compound	symmetry	method	result	expt.
KB4C2N3	Cmcm	HSE06	calculated band gap 2.68 eV	-
GeTe	P-31c	optB86b-vdW	density 5.60 g/cm³; energy above competing phases 28 meV/atom	GeTe (R3m): density 6.14 g/cm³